ZnPb4Te2Se3 (space group Cm) | r²SCAN (remark: doubtful) | directional harmonic mean hole mass ⟨1/m_h*⟩⁻¹ 0.276 m₀
C4Br2F6Te (space group C2/c), under 3 GPa | r2SCAN+rVV10 | directional harmonic mean hole mass ⟨1/m_h*⟩⁻¹ 1.597 m₀
Sc2AlGaN4 (space group Pm), under 20 GPa | SCAN+rVV10 | directional harmonic mean hole mass ⟨1/m_h*⟩⁻¹ 0.443 m₀
C2As2F12N2Te4 (space group P21/c) | BEEF-vdW (remark: doubtful) | directional harmonic mean hole mass ⟨1/m_h*⟩⁻¹ 6.067 m₀
Rb2Pt3S4 (space group Fmmm), -3% equibiaxial strain in (001), other strain components zero | GGA-PBEsol (remark: doubtful) | directional harmonic mean hole mass ⟨1/m_h*⟩⁻¹ 1.569 m₀
KLiZn3O4 (space group Cm), (001)-plane biaxial strain: +0.5% | LDA | directional harmonic mean hole mass ⟨1/m_h*⟩⁻¹ 1.060 m₀
C20H14S2 (space group P21/c), under 1 GPa | rVV10 | directional harmonic mean hole mass ⟨1/m_h*⟩⁻¹ 1.908 m₀
Pb2Li2STeF2 (space group P4mm) | TASK | directional harmonic mean hole mass ⟨1/m_h*⟩⁻¹ 0.515 m₀ | median optical excitation energy 6.094 eV
ScSbSe3, two-dimensional crystal | r²SCAN | directional harmonic mean hole mass ⟨1/m_h*⟩⁻¹ 0.416 m₀
C13H10N4O5 (space group C2), (010)-plane biaxial strain: -1.5% | HISS (remark: doubtful) | directional harmonic mean hole mass ⟨1/m_h*⟩⁻¹ 3.618 m₀
CsNaPdSi2 (space group P-6m2) | GGA-PBEsol | directional harmonic mean hole mass ⟨1/m_h*⟩⁻¹ 0.434 m₀ | Hill shear modulus 8.79 GPa | polycrystalline Young's modulus (Hill) 23.36 GPa | ν_VRH 0.328
Nb2O5 (space group C2/m), shear strain of +2.25% between the [100] and [010] directions | LMBJ | directional harmonic mean hole mass ⟨1/m_h*⟩⁻¹ 1.549 m₀